{"compound": "Co5Ga", "space_group": "C2/m, No. 12", "method": "DFT (r2SCAN)", "average Bader volume of Co [Å^3]": 11.2, "average Bader volume of Ga [Å^3]": 11.7}